First-principles data

When the loss of one H atom from adsorbed CH3CH(CH3)NCHCNC(CH3)CH3 to the Co/Si-terminated CoSi2(110) surface, leaving CH3CH(CH2)NCHCNC(CH3)CH3* and H* is calculated with RPBE//rev-vdW-DF2 (remark: not checked against measurements), the reaction energy (each species adsorbed separately) is 0.10 eV.

When a Zn atom (neighbours O at 1.94, 1.95 and 2.04 Å; nearest metal Zn at 2.76 Å; 1.85 Å from the defect) with the most spin in its sphere at an O vacancy with one H 2.0 Å away (charge 0; as H on metal; the missing O was bonded to 4 Zn; the metals nearest to the vacant site are Zn at 1.9 Å, Zn at 1.9 Å, Zn at 2.3 Å, Zn at 2.4 Å and Zn at 3.4 Å) in amorphous oxide of In and Zn in the atomic ratio 1:5 is calculated with HSE06 on r2SCAN geometries (remark: a learned potential made the glass; it may ionize in a larger cell; this form is never the stable one in HSE06), the net s spin on the atom (in its PAW sphere) is 0.055 electrons, the net p spin on the atom (in its PAW sphere) is 0.051 electrons and the net d spin on the atom (in its PAW sphere) is 0.003 electrons.

We ran r2SCAN+rVV10 on the band of the antisymmetric C-H stretch of CH3 bonded to Al (2 modes per cell) at the reacting site after the step O-SiMe3* + AlMe2(OiPr) → O-AlMe(OiPr)* + SiMe4 (earlier: SiMe3(NMe2) binds at O-H and loses NMe2 as HNMe2) on α-cristobalite SiO2(101) with 4.9 single silanols per nm² (1.6 nm² cell) (remark: the product may have lower forms) and found that its mean length of the stretching bonds is 1.096 Å and its Cartesian force constant between the bond's two atoms (along the bond) is 29.7 eV/Å².

When the reaction Si-O + NH3 → Si-NH2 + H-O of one molecule with one Si-O bond in Zn2SiO4 in the amorphous state (at one Si–O bond, 1.6 Å long, picked to give a low transition state, the attacked Si bound to 4 O and the leaving O bound to 1 Si and 1 Zn at 109° to the bond, once reacted) is calculated with r2SCAN+rVV10 (remark: a learned potential made the glass; other bonds change too), the distance from the attacked Si to the leaving O is 3.05 Å, the distance from the attacked Si to the molecule's N is 1.74 Å, the distance from the molecule's N to the transferred H is 2.75 Å and the distance from the leaving O to the transferred H is 0.97 Å.

When isolated Sn atom on substrate-free 1H-MoS2 single layer with a through-thickness S divacancy, one S atom missing from each face at the same lateral site (at the highest point of the minimum-energy path through the sheet) is calculated with r2SCAN+rVV10, the distance from the sheet's mid-plane is 0.99 Å and the Hirshfeld moment of Sn is 0.00 μB.

We ran r2SCAN meta-GGA on cleavage along a (111) plane doped with Te at Rh sites in rhodium (Rh) [Fm-3m] (Te areal density 4.0 nm⁻², i.e. 1 per 4 in-plane primitive cells, uncharged cell, interlayer spacing 2.19 Å at the cut) (remark: this method missed its lab check) and found that its change in the relaxed work of separation per Te atom (its segregation energy from the crystal to the new surface, negative if it embrittles) is -2.00 eV and its relative change in the relaxed work of separation (from the pure crystal's) is -28.2 %.

We ran DD-PBE0 on r2SCAN geometries on V interstitial in a-Si3N4 (charge state +3, EF at midgap, averaged over the lowest-energy site of each cell) (remark: not checked against measurements; a learned potential made the glass; the guest binds to a flaw of the glass in some cells) and found that its solution energy (against a free V atom) is -2.69 eV.

We ran rev-vdW-DF2 on F* on Sc-terminated ScSi(010) (axes c < a < b, 1.7 F atoms/nm², most stable site) (remark: this method missed its lab check on pure metals) and found that its adsorption energy (F taken from gaseous HF minus ½ H2, negative if exothermic) is -2.31 eV.